First-principles data

According to optB88-vdW, Ni5AgCu4Bi2 [Cm] (remark: doubtful: it includes the strain energy of another functional's geometry) has a formation enthalpy of 0.28 eV/atom.